First-principles data

DFT (r2SCAN) gives Rb3HoTm2O6 (space group C2/m) a mean electron mass of 0.57 m_e.
DFT (r2SCAN) predicts that Sc5BS4 (space group No. 87) has a states at the Fermi level of 0.31 per eV per atom.